Within HSE06 ΔSCF on r2SCAN geometries, a Sc$_{\mathrm{Hf}}$-Sn$_{\mathrm{Hf}}$ pair in monoclinic HfO$_{2}$ in No. 14 (charge -1, atom: Sc with 7 O at 2.06 to 2.33 Å, part of the defect) (remark: such values missed their lab check, which had only other elements) is found to have a Sc 2p BE shift referenced to the scandium-on-hafnium defect with charge -1 of 0.04 eV.